crystal & symmetry & theory & bulk modulus [GPa] \\
\hline
cubic Cu2 S1 & #224 & r2SCAN & 72 \\
monoclinic C2 Hf1 N2 Ti5 & #5 & GFN1-xTB (tight binding) & 193 \\